Computed values

* p-OSG (SiCOH) with 2 CH3 per 3 Si (cell composition Si27C18O45H54), reaction Si-CH3 + HF → Si-F + CH4 of one molecule with one Si-CH3 bond, at one 1.84 Å bond picked for a low transition state, with the attacked Si bonded to O at 1.62, O at 1.62, O at 1.63 and C at 1.84 Å, and the leaving C to H at 1.09, H at 1.09, H at 1.10 and Si at 1.84 Å at angles of 110°, 111° and 111° to the bond: transition-state theory on r²SCAN+rVV10 (remark: not checked against measurements; the glass is a bond-switching model; may be several orders of magnitude too high; no tunnelling or back reaction) intrinsic rate constant at 25 °C with the molecule in place at the bond (log10 of the value in s⁻¹) -15.3, lg r at 25 °C (reaction frequency r per bond in s⁻¹, gas uptake equilibrated at 1 bar) -15.5
* ferroelectric LN, In_Li center: DFT-r2SCAN unpaired electron count at charge +2 0.0, unpaired electron count at charge +1 1
* the reactant complex of the gas-phase reaction Ru(EtCp)(dmpd) + Si(OH)4 → Ru(OSi(OH)3)(EtCp) + Hdmpd, singlet; second reactant: a molecular model of a silanol, in a model with no Si-H; surface modeled: silica; Hdmpd: 2,4-dimethyl-1,3-pentadiene, dmpd: 2,4-dimethylpentadienyl: ωB97M-V//ωB97X-D3(BJ) (remark: not checked against measurements) enthalpy at 298 K with respect to the infinitely separated reactants -39.2 kJ mol⁻¹
* loss of one O atom from adsorbed CH2CHCHCH2O to the Ru(10-15) surface, leaving CH2CHCHCH2* and O*: optB88-vdW//rev-vdW-DF2 (remark: not checked against measurements) surface reaction energy ΔE, each adsorbate in its own cell -1.17 eV
* polar orthorhombic (Pca21) HfO2 with Ce on 6.25% of the cation sites, clamped to the polar phase's (001) plane at -3% biaxial strain, in its own lowest orientation, one quasi-random Hf30Ce2O64 cell: DFT (LDA) (remark: not checked against measurements) energy above the polar Pca2_1 film -64.1 meV per formula unit
* solid Sn(OCH2tBu)2, molecules joined by long bonds, space group P1, 2 formula units per primitive cell: rev-vdW-DF2 mean Sn-O bond length 2.165 Å, shortest intermolecular H···H distance 2.02 Å, shortest intermolecular O···O distance 2.76 Å, shortest intermolecular d(O···H) 2.59 Å, shortest intermolecular d(Sn···O) 2.38 Å
* amorphous InGaZnO4 with 6.9 OH groups per square nanometer, reaction O-H* + Si2Cl6 → O-Si(SiCl3)Cl2* + HCl (first ligand exchange; SiCl3 = trichlorosilyl), surface cell area 1.16 nm²: ωB97M-V//r²SCAN+rVV10 (remark: not checked against measurements; a more strongly bound state lies off this path; one patch of a glass that a learned potential made) pre-reaction adsorption energy, negative when bound -1.39 eV
* 3C-SiC:Al (F-43m, [Al] = 3.0×10²¹ cm⁻³, 6.25% of Si sites), ordered array of charge-neutral dopants, undoped r2SCAN cell parameters, dopant point group -43m: DFT-r2SCAN (remark: not checked against measurements) avg. NN bond length at the Al atom 1.975 Å, Al offset from the regular lattice position 0.00 Å, average nearest-neighbor distance of the replaced atom in the undoped crystal 1.887 Å
* x = 1.75 composition of a-SiOₓ modeled by Si40O70, one Ar atom, saddle point at a single cell's diffusion bottleneck, in an Si7O6 ring, centered 2.17 Å from the closest atom of the guest-free glass, closest contact d(Ar–O) = 2.62 Å: r²SCAN+rVV10 (remark: the glass is a bond-switching model) highest harmonic eigenfrequency of the guest with the glass immobilised 260 cm⁻¹, harmonic wavenumber ν̃ of the 2nd highest guest mode in a rigid glass matrix 180 cm⁻¹
* dimerized Si(100) slab (2×1 reconstruction, one terminal H per dimer atom), band of the antisymmetric B-Cl stretch of Cl bonded to B (one mode per cell) at the reacting site after the step Si-H* + BCl3 → Si-BCl2* + HCl, 1.2 nm² supercell: DFT-PBEsol (remark: not checked against measurements; the product may have lower forms; rough, from few k-points) infrared band strength per cell, summed over the two in-plane axes 230 km/mol
* reaction Zn(NCO)2(g) → Zn(NCO)(g) + NCO(g): ωB97M-V//ωB97X-D3(BJ) (remark: not checked against measurements) 0 K bond dissociation energy 4.39 eV
* α-cristobalite SiO2(101) surface with a single-silanol density of 4.9 nm⁻², reaction O-SiH2(NEt2)* + H2O → O-SiH2(OH)* + HNEt2 (co-reactant's ligand exchange; following O-H* + SiH2(NEt2)2 → O-SiH2(NEt2)* + HNEt2; the grafted Si is bonded to one O of the surface), surface cell area 1.63 nm²: HSE06-D3(BJ)//r²SCAN+rVV10 (remark: r2SCAN+rVV10 missed its lab check on barriers; the saddle covers only part of the step) activation barrier relative to the adsorbed state 0.64 eV, transition state energy with respect to the isolated reactants -0.06 eV, reverse activation barrier measured from the adsorbed final state 1.05 eV, overall reaction barrier, maximum energy rise from any state to a subsequent state, including product desorption 0.90 eV
* BPSG with an atomic ratio B:P:Si = 3:2:14 (modeled as Si28B6P4O75), one N2 molecule, at the saddle point in the ring of 4 Si, 1 B, 2 P and 7 O atoms forming one cell's bottleneck, centered 1.9 Å from the closest atom of the undeformed glass, with a closest contact of 2.45 Å between N and O: r²SCAN+rVV10 (remark: the glass is a bond-switching model) overall charge on the molecule by Bader partitioning -0.04 e, intramolecular bond distance 1.113 Å, maximum displacement d_max of any glass atom 0.66 Å, deformation energy of the glass 0.70 eV
* Si–H bond-breaking reaction of silicon with H3PO4 in aqueous media (cluster model: SiH(SiH3)2–H), direct reaction in 1 M etchant without forming an adduct, 3 extra explicit solvent waters: r²SCAN-D4/SMD//B3LYP-D4 (remark: this method missed its lab check; the change with temperature is unreliable) log10 of the per-bond transition state theory rate in s⁻¹ at 80 °C in 1 M etchant -3.4, log10 of the per-bond transition state theory rate in s⁻¹ at 160 °C in 1 M etchant -2.1
* gas-phase allyl/hydride exchange Ni(C3H5)Cp + Si2H6 → Ni(H)Cp + CH2CHCH2SiH2SiH3: ωB97X-D3(BJ) activation entropy ΔS‡ at 298 K and 1 bar (triplet pathway, relative to isolated reactants) -164.6 J/(mol K), zero-point energy contribution to the activation enthalpy relative to the separated reactants on the triplet pathway 4.0 kJ mol⁻¹
* structural model 2 of the SiO2 film on Si3N4, Si atom (bonded to 1 O at 1.64 Å and 3 N at 1.74 to 1.81 Å; 0.9 Å into the amorphous Si3N4 from the interface) in a stack: PBEsol ΔSCF on HSE06 geometries (remark: atoms' shifts narrowly missed their lab check; one small model of the interface; the frozen core made Si's shifts 12% too large in test molecules) Si 2p binding energy shift relative to the average inside the amorphous Si3N4 0.95 eV, initial-state Si 2p CLS (vs. a-Si3N4 interior average) 0.81 eV, core-hole screening contribution to the Si 2p shift with respect to the average line in the interior of the amorphous Si3N4 0.14 eV